Simulation summary

Crystal, Space group, Method, Result
BCo4Pr, No. 191, r2SCAN meta-GGA, nearest neighbours (Co–B) 2.07 Å; nearest neighbours (Co–Co) 2.45 Å; nearest neighbours (Pr–Co) 2.94 Å
Cu3Ni, No. 139, r2SCAN meta-GGA, width of hyperbolic range 0.00 eV; mean interband ε2 from 800 to 2500 nm 50